With HISS, we obtain for PdF4 (Fdd2, #43) (+1.6% (001) biaxial strain) a calculated E_gap of 3.95 eV. With LDA, we obtain for Ca6Te2Se3 (C2/m, #12) a K_0 of 43 GPa. Calculations on ZrTiNbN3 (P312, #149) with PBEsol yield a wavenumber of the lowest-lying optical phonon at the Brillouin zone centre (negative if imaginary) of 163.6 cm⁻¹, a ρ_ph(300 K) in the ab plane of 31.68 μΩ·cm, a c-axis ρ_e-ph at 300 K of 41.47 μΩ·cm, a total EPC strength λ of 0.540 and an average distance an electron travels between collisions at 300 K of 3.514 nm. With PBEsol, we obtain for PdGaIn4 (P4/mmm, #123) a directionally averaged bare plasma frequency of 6.489 eV, an in-plane Drude plasma frequency of 6.535 eV, a Drude ħω_p (c-axis component) of 6.395 eV, a ρ_0λ averaged over transport directions of 12.47 10⁻¹⁶ Ω m², an in-plane ρ_0 × λ (⊥ c) of 12.32 10⁻¹⁶ Ω m² and a bulk resistivity × MFP, c direction of 12.78 10⁻¹⁶ Ω m². Calculations on ordered AlSb0.5As0.5 (P-4m2, #115) with HSE06 (remark: doubtful: it includes the strain energy of another functional's geometry) yield an alloy formation enthalpy from the F-43m parent compounds AlAs and AlSb of 36.71 meV per atom. With PET-MAD-S 1.6+D3(BJ) (machine-learned potential), we obtain for CdMg6S7 (R3m) a K_0 of 60 GPa. Calculations on NaLiCdO2 (C2/m, #12) (+0.75% (001) biaxial strain) with PBEsol yield a V/N of 13.1 Å^3/atom. With r2SCAN, we obtain for WAlO4 (C2/m, #12) (+2% (001) biaxial strain, out-of-plane dimension fixed) a calculated lowest direct bandgap of 1.425 eV. With PBEsol, we obtain for Y2Ni2Cu (Immm) (remark: without LO-TO splitting) a highest phonon wavenumber at q = 0 (without LO–TO splitting) of 220 cm⁻¹. With GFN1-xTB (tight binding), we obtain for Ti5MoC3N3 (P3m1, #156) a V/N of 9.7 Å^3/atom. With PET-OMAD-S (machine-learned potential), we obtain for Nb3Bi (Pm-3n, #223) a V/N of 18.7 Å^3/atom. With LDA, we obtain for RuPb2 (I4/mcm, #140) a V/N of 21.2 Å^3/atom.